With PBEsol on HSE06 geometries, we obtain for the (Sn_Ga–C_O) defect complex in beta-gallium oxide (charge 0, spin 1/2, on the Ga site with 6 O at a mean 2.00 Å and the O site with 3 Ga at a mean 1.87 Å, about Cs symmetry, nucleus: Ga with 6 O at 1.95 to 2.11 Å, 3.36 Å from the atom with the most spin) (remark: this charge is never the stable one) a quadrupole coupling eQVzz/h of ⁶⁹Ga of 12.9 MHz and a net spin on the atom (in its Voronoi cell) of 0.000 electrons.

Calculations on an O atom (in a molecule with no bond to the surface; bonded to C; accepting an H bond from O) of intact adsorbed EtCOOH on trimethylsilylated α-cristobalite SiO2(101) (2.4 OSiMe3/nm², 2.4 OH/nm²) (coverage 0.61 × 10¹⁴ cm⁻²) with r2SCAN ΔSCF on r2SCAN+rVV10 geometries (remark: its lab check passed, but had no case like this; one of several forms of this termination; at best metastable, as a reacted form is lower) yield a core-level O 1s binding energy (from the vacuum level of the adsorbate-free surface, calibrated to one measured line) of 537.02 eV, a core-level O 1s binding-energy shift (relative to the substrate's own line) of -0.25 eV, an initial-state part of the O 1s shift (relative to the substrate's own line) of -0.20 eV and a final-state (screening) part of the O 1s shift (relative to the substrate's own line) of -0.05 eV.

Calculations on the ligand transfer F* + TiCl4 → Cl* + TiFCl3, which hands Cl to a top Ga atom (originally bonded to 6 F) on GaF3(01-12) at its sixfold site (2.01 nm² cell) with HSE06-D3(BJ)//r2SCAN+rVV10 (remark: r2SCAN+rVV10 missed its lab check on barriers; a higher saddle may lie on the way; the saddle covers only part of the step; the saddle may be that of another motion) yield an activation barrier (from the adsorbed state) of 0.82 eV, a transition-state energy (relative to the separated reactants) of -0.63 eV and a reverse barrier (from the adsorbed products) of 0.19 eV.

Calculations on I elimination, SiI3N(C(CH3)(NCH3))(CH3)* → SiI2N(C(CH3)(NCH3))(CH3)* + I*, on Ni/Si-terminated NiSi(010) (b < a < c axis convention) with harmonic transition-state theory on rev-vdW-DF2 (remark: this method missed its lab check on barriers) yield a log10 of the backward rate constant in s⁻¹ (300 °C, per site at unit coverages) of -3.1 and a log10 of the reaction probability per collision from the gas (300 °C) of 0.0.

With DFT-r2SCAN, we obtain for Cl substitution for Mo at the (103)[010] symmetric tilt GB in C11b-type MoSi2 (1 solute atom per 0.99 nm²) (remark: not checked against measurements) a free-surface segregation energy from a substitutional site in bulk MoSi2 (negative if bound) (solute at its most stable site on either fracture surface) of -7.00 eV.

Calculations on an O atom (bonded to 3 In and 1 Zn; to 2 In and 1 Zn without the defect; 3.00 Å from the defect) at an O vacancy (charge +2; the missing O was bonded to 4 In; nearest metals In at 2.4 Å, In at 2.4 Å, In at 2.5 Å, In at 2.6 Å and Zn at 3.7 Å) in a-In-Zn-O (cation ratio In:Zn = 5:1) with DFT-r2SCAN (remark: such values missed their lab check; a learned potential made the glass; the sign means little, as η is near 1) yield a quadrupole coupling C_Q of ¹⁷O of -2.74 MHz and a field-gradient asymmetry η of 0.99.

Calculations on the reaction Ir(C2H4)2(Cp)* → Ir(C2H4)2* + (Cp)* on Ir(211) with r2SCAN+rVV10//rev-vdW-DF2 (remark: this method puts whole depositions too far uphill; an adsorbate's ring lies on the surface, and has nearly left its metal) yield a reaction energy (each species adsorbed separately) of -0.85 eV.

With DFT-r2SCAN, we obtain for NiAl (space group Pm-3m) (in compression along [100], other stresses relaxed) (remark: past the first instability in r2SCAN) a volume change (at 10% compressive strain) of -2.6 %.

Calculations on MgAl2O4 (magnesium aluminate) (space group Fd-3m, #227) (spinel, (111)[-1-12] shear, all other stress components relaxed) with RPBE (remark: past the first instability in r2SCAN) yield a true shear stress (at 24.5% shear strain) of 16.3 GPa, a true shear stress (at 28% shear strain) of 17.1 GPa, a true shear stress (at 31.5% shear strain) of 17.1 GPa, a true shear stress (at 33.2% shear strain) of 16.9 GPa and a true shear stress (at 35% shear strain) of 16.5 GPa.

With HISS + one-dimensional multiphonon theory with HSE06 coupling, we obtain for the (V_O–Ca_Hf) defect complex in baddeleyite-type hafnium oxide (3-coordinate O site, mean O–Hf bond length 2.08 Å, spin-only moments 1 μB (charge -1) and 0 μB (charge -2), charge -2 in a higher-lying local minimum) (remark: such values missed their lab check badly, and real capture can be far faster) a direct multiphonon capture cross-section at 300 K (electron capture at charge -1) of 9.6e-18 cm².

With PBE0-D3(BJ)//ωB97X-D3(BJ), we obtain for the product complex for the gas-phase silylation reaction InF3 + SiHCl3 → In(SiCl3)F2 + HF (S = 0) (remark: not checked against measurements) an enthalpy at 298 K relative to the separated reactants of -72.7 kJ/mol.

With ωB97X-D3(BJ), we obtain for the TS of the protolysis TiBr4(g) + CH3CH2OH(g) → Ti(CH3CH2O)Br3(g) + HBr(g) (via the spin-singlet route) a magnitude of the imaginary frequency of 826 cm-1 and a total Hirshfeld charge on the first reactant's atoms of -0.10 e.

With PBEsol on HSE06 geometries, we obtain for F on C's site next to Ga on Si's site in 4H-SiC (space group P63mc) (4H polytype, charge +1, spin 1/2, on the hexagonal site of Si and the quasi-cubic site of C, about C1 symmetry, nucleus: F with 2 Si at 1.87 to 1.88 Å, part of the defect, 2.57 Å from the atom with the most spin) (remark: this charge is never the stable one; in a test radical the isotropic part was over 25% off the all-electron value) an isotropic ¹⁹F hyperfine coupling a of 1717 MHz and an axial ¹⁹F hyperfine coupling b (A∥ = a + 2b) of 51.8 MHz.

Calculations on F on O's site in amorphous InGaZnO4 (cooled at 3 K/ps) (at an O site originally bonded to Zn at 1.96 Å, Ga at 2.02 Å, In at 2.19 Å, In at 2.26 Å) with HSE06 (relaxed in HSE06) (remark: a learned potential made the glass; not checked against measurements; one site in one model; one of its charges may have a lower form) yield a transition level below conduction band (+1/-1) of -0.60 eV.

With LAK ΔSCF on r2SCAN geometries, we obtain for an In atom (with a share of the trapped electrons; neighbours O at 2.12, 2.18, 2.19, 2.22 and 2.29 Å; nearest metal In at 3.07 Å; 2.4 Å from the defect) at an O vacancy (charge 0; the missing O was bonded to 4 In; nearest metals In at 1.7 Å, In at 2.2 Å, In at 2.4 Å, In at 2.8 Å and In at 3.3 Å) in amorphous In-Ga oxide (In:Ga = 3:1) (remark: not checked against measurements; a learned potential made the glass; it may ionize in a larger cell) a core-level In 3d binding-energy shift (relative to its element's mean in the defect-free film) of -0.31 eV.

Calculations on an O atom (bonded to 4 In; 2.96 Å from the defect) at interstitial H (charge +1; as a hydroxyl; nearest metals Zn at 2.5 Å, In at 2.8 Å, In at 2.9 Å, In at 3.0 Å and In at 3.0 Å) in non-crystalline In–Ga–Zn oxide with [In]:[Ga]:[Zn] = 10:1:1 with DFT-r2SCAN (remark: not checked against measurements; a learned potential made the glass; the structure isn't a minimum in HSE06; includes a lasting rearrangement of the glass; without the cell's charged background, about 0.2 eV higher per unit of positive charge; with the core hole its sign may differ) yield an initial-state O 1s binding-energy shift (relative to its element's mean in the defect-free film) of 0.28 eV and an initial-state O 1s binding-energy shift (relative to the same atom without the defect) of 0.17 eV.

Calculations on the (Mn_Ga–Ca_Ga) defect complex in hexagonal gallium nitride (net charge -1, S = 2 spin state, roughly Cs-symmetric) with DFT-HSE06 yield a net spin on all the Ca atoms of 0.00 electrons, a net spin on all the Ga atoms of 0.10 electrons, a net spin on all the Mn atoms of 3.80 electrons and a net spin on all the N atoms of 0.10 electrons.

With DFT-r2SCAN, we obtain for an O atom (bonded to 3 In; 3.37 Å from the defect) at interstitial H (charge -1; as a hydroxyl; nearest metals In at 2.8 Å, In at 2.9 Å, Ga at 2.9 Å, In at 3.0 Å and In at 3.1 Å) in amorphous In-Ga oxide (In:Ga = 2:1) (remark: such values missed their lab check; a learned potential made the glass; metals trap two of the electrons, and in HSE06 such forms are almost never as stable as charge +1; includes a lasting rearrangement of the glass) a quadrupole coupling C_Q of ¹⁷O of 5.85 MHz and a field-gradient asymmetry η of 0.30.

Calculations on the reaction Sr-O + H2 → Sr-H + H-O of one molecule with one Sr-O bond in SrTiO3 with an amorphous structure (at one 2.47 Å bond picked for a low product, with the attacked Sr bonded to 8 O, and the leaving O to 1 Ti and 2 Sr at angles of 102° and 117° to the bond, in the product) with r2SCAN+rVV10 (remark: a learned potential made the glass; other bonds change too; reducing the cations instead may be far more favourable; the attacked bond doesn't fully break) yield a Bader charge of the attacked Sr of 1.64 e, a Bader charge of the leaving O of -1.35 e, a Bader charge of the molecule's attacking H of -0.65 e and a Bader charge of the transferred H of 0.60 e.

With DD-r2SCAN, we obtain for N on O's site in anatase TiO2 (space group I41/amd) (net spin 0 μB at charge +1 and 1 μB at charge 0, in a metastable form at charge +1) (remark: one charge is never the lowest (negative U); a lower electronic state was found; the host also self-traps holes; such values missed their lab check) a vertical photoionization energy (hole release from charge +1) of 1.63 eV.

With ωB97M-V/SMD//B3LYP-D4 with no outer waters, we obtain for the aqueous equilibrium [Pb(SO4)(H2O)3] + SO4²⁻ ⇌ [Pb(SO4)2(H2O)3]²⁻ (ligand, in any protonation state: sulfate) (remark: this method missed its lab check; the method's mean absolute error on like measurements is 9.3 log units) a log10 of the binding constant at 25 °C of 4.3 and a standard Gibbs energy of reaction at 25 °C of -24.8 kJ/mol.

With ωB97M-V/SMD//B3LYP-D4 with 12 explicit outer waters, we obtain for the ligand substitution reaction [Co(H2O)6]³⁺ + C3H4N2 → [Co(C3H4N2)(H2O)5]³⁺ + H2O in water (ligand, in any protonation state: imidazole) (remark: this method missed its lab check; the method's mean absolute error on like measurements is 2.5 log units; a species may have a lower form) a log10 of the binding constant at 25 °C of 11.0 and a standard Gibbs energy of reaction at 25 °C of -62.6 kJ/mol.

With r2SCAN+rVV10, we obtain for the etch step (*N)2(*NH)SiF + HF(g) + NH3(g) → (*N)2SiF2···*NH2 + NH3(g) (HF adding across the Si-N back bond (to *NH), with NH3 as the proton's relay) on β-Si3N4(0001) surface with 6.0 NH2 and 6.0 NH groups per nm² (1.50 nm² supercell) (remark: not checked against measurements) a co-adsorption energy of both molecules before reaction (negative if bound) of -1.28 eV, a reaction energy (from the separated reactants to the separated products) of 0.07 eV, a reaction energy (from the separated reactants to the adsorbed products, before desorption) of -0.39 eV and a desorption energy of the gaseous product of 0.46 eV.

With DFT-r2SCAN, we obtain for an O atom (bonded to 3 Ga; 3.26 Å from the defect) at interstitial H (charge +1; as a hydroxyl; nearest metals Zn at 2.3 Å, Ga at 2.4 Å, Zn at 2.8 Å, Ga at 3.0 Å and Ga at 3.1 Å) in a-Ga-Zn-O (cation ratio Ga:Zn = 2:1) (remark: such values missed their lab check; a learned potential made the glass) a quadrupole coupling C_Q of ¹⁷O of 5.62 MHz and a field-gradient asymmetry η of 0.28.